DFT results

* amorphous SiO2 surface with an OH density of 4.1 nm⁻² and chemisorbed O-Ru(EtCp)* formed when Ru(EtCp)(NC4H4) reacts at O-H* and releases pyrrole, reaction Ru(EtCp)* + H2 → RuH(EtCp)* + H* (with that H on an atom that held the fragment), 1.45 nm² surface unit cell: optB88-vdW//r2SCAN+rVV10 (remark: not checked against measurements; one patch of a glass that a learned potential made; the precursor's own reaction is doubtful; the slab has a lower form) reaction energy (from the separated reactants to the adsorbed products) 0.55 eV
* clean Ru(0001) surface, reaction Ru(acac)3 → C15H20O6Ru* + H* (by C-H scission; Ru(acac)3 = tris(acetylacetonato)ruthenium) at a full inhibitor layer of bis(dimethylamino)dimethylsilane (bound by SiMe2(NMe2)2 → SiC6H17N2* + ½ H2; 1.9 per nm²), less one molecule per cell,, 1.57 nm² surface unit cell: optB88-vdW//r2SCAN+rVV10 (remark: not checked against measurements) reaction energy (from the separated reactants to the adsorbed products) -2.11 eV
* hydroxylated monoclinic HfO2(-111), with 2.3 terminal OH and 2.3 bridging OH per nm², reaction C3H9OSi* + H* → C3H10OSi at a full inhibitor layer of (dimethylamino)trimethylsilane (bound by SiMe3(NMe2) + H* → SiC3H9* + C2H7N; 3.1 per nm²), 1.31 nm² cell: HSE06-D3(BJ)//r2SCAN+rVV10 (remark: r2SCAN+rVV10 missed its lab check on layers' densities and losses) reaction energy (to the adsorbed products) 0.71 eV, reaction energy (to the separated products) 2.09 eV, desorption energy of the gaseous product 1.38 eV
* W(110), with half a layer of O in threefold hollows (2×1), reaction MoO2Cl2 → MoO2Cl* + Cl* at a full inhibitor layer of (dimethylamino)trimethylsilane (bound by SiMe3(NMe2) → SiC3H9* + C2H6N*; 1.2 per nm²), less one molecule per cell,, 1.70 nm² cell: optB88-vdW//r2SCAN+rVV10 (remark: not checked against measurements) reaction energy (from the separated reactants to the adsorbed products) -2.28 eV
* bare TiN(100), reaction [C7H6O]* + Ru(tmm)(CO)3 → [C7H6O]Ru(tmm)(CO)2* + CO (Ru(tmm)(CO)3 = tricarbonyl(trimethylenemethane)ruthenium) at a full inhibitor layer of benzaldehyde (bound by benzaldehyde → benzaldehyde*; 2.2 per nm²), less one molecule per cell,, 1.78 nm² cell: r2SCAN+rVV10 (remark: not checked against measurements) reaction energy (from the separated reactants to the adsorbed products) 0.22 eV
* Si(100)-(2×1), with one H on each dimer atom, carrying the product of MoOF4 → MoOF4* (with new covalent bonds, with further changes of bonds), reaction MoF4(μ-O)* + H2 → MoHF3(μ-O)* + HF, 1.18 nm² surface unit cell: rev-vdW-DF2//r2SCAN+rVV10 (remark: not checked against measurements; other bonds change too; the precursor's own reaction is doubtful) reaction energy (from the separated reactants to the adsorbed products) 0.38 eV, reaction energy (from the separated reactants to the separated products) 0.66 eV, desorption energy of the gaseous product 0.28 eV
* clean Mo(110) surface, reaction [C4H9S]* + MoO2Cl2 → Cl* + [C4H9S]MoO2Cl* at a full inhibitor layer of butanethiol (bound by BuSH → C4H9S* + ½ H2; 5.9 per nm²), less one molecule per cell,, 1.54 nm² surface unit cell: rev-vdW-DF2//r2SCAN+rVV10 (remark: not checked against measurements) reaction energy (from the separated reactants to the adsorbed products) -2.97 eV, reaction energy (from the separated reactants to the separated products) 1.07 eV